First-principles data

Na5BrI4 [I4/mmm], Te_I (site 2 of 2), 1 of 12 replaced
functional: HSE
unit-cell edge length a: 4.527 Å
lattice parameter c: 32.22 Å
doped-site bond distance d_avg, averaged over the 6 nearest neighbours: 3.301 Å
change in cell volume per atom: 0.558 %